Calculated properties

BaLaSe2 in R-3m was studied in r2SCAN+rVV10, where its resistivity times mean free path along worst axis equals 22.1 ×10⁻¹⁶ Ω m². CuMnS2 in Pmma was studied in DFT (r2SCAN), where its field gradient Vzz (Cu) equals 7.04 ×10²¹ V/m², its field gradient's asymmetry (Cu) equals 0.41, its quadrupole coupling size (Cu) equals 37.4 MHz, its highest NQR line (Cu) equals 19.3 MHz, its field gradient Vzz (Mn) equals -2.58 ×10²¹ V/m² and its field gradient's asymmetry (Mn) equals 0.23. Within hybrid DFT (HSE06), C24H24FeN6O2S2 in P-1, #2 is found to have a calculated band gap of 2.22 eV. In2AuPd3Ca2 in P3m1, #156 was studied in DFT (r2SCAN), where its states at the Fermi level equals 0.44 per eV per atom.